DFT results

We ran r2SCAN on H at the Cu/SiO2 coincidence phase boundary, (111) plane of Cu against the O-terminated (0001) plane of α-quartz SiO2 (most stable site, one solute atom per 0.66 nm², matched at 4:1 surface cells, rotated by 0°, SiO2 strained by 2.8% and 2.8%) (remark: an idealized interface, with no sites tried inside the SiO2) and found that its shortest H-O distance from the solute is 1.00 Å, its Bader charge of the H solute is 0.67 e and its Voronoi volume of the H solute is 11.4 Å³.